DFT results

Al₄P₃N in P-43m was studied in GW (G₀W₀@PBE), where its calculated Eg equals 1.21 eV.